Simulation summary

1. ReTcB4 [C2/m], +1.5% biaxial strain in the (001) plane: DFT (PBEsol) electronic density of states near the Fermi level (within about 0.4 eV) 0.226 states/eV per atom, strain energy 10.01 meV atom⁻¹, direction-averaged in-plane stress σip (positive for tension) 11.83 GPa
2. BiGaSe2Te [P3m1], pressurized to 1 GPa: rev-vdW-DF2 electronic density of states near the Fermi level (within about 0.4 eV) 0.246 states/eV per atom
3. Ta2Co12P7 [P-6]: WC electronic density of states near the Fermi level (within about 0.4 eV) 0.858 states/eV per atom, maximum site-projected spin moment 0.451 μ_B
4. Co2ZnSn [P4/mmm], NSP calculation: MS2 electronic density of states near the Fermi level (within about 0.4 eV) 0.606 states/eV per atom